crystal & system & functional & net spin on the atom (in its Voronoi cell) [electrons] \\
\hline
Si & As interstitial, charge 0, spin 1/2, about Cs symmetry, nucleus: Si with 4 Si at 2.31 to 2.36 Å, 3.77 Å from the atom with the most spin, mean of 2 alike & PBEsol on HSE06 geometries & 0.017 \\